Within r2SCAN+rVV10 with HSE06 band edges, a Mg (0001)/AlGa3N4 (010) [wurtzite (11-20)] stack (remark: this method failed a lab check: a barrier's change between two metals on one substrate) is found to have an Ec − EF at the interface of 1.60 eV and an EF − Ev at the interface of 2.13 eV.

an amorphous Mg0.6Nb0.4O1.16N0.29/GaN stack was studied in r2SCAN (remark: a learned potential made the glass), where its insulator mass density ρ equals 3.95 g/cm3 and its relative permittivity of the insulating film at optical frequencies equals 4.14.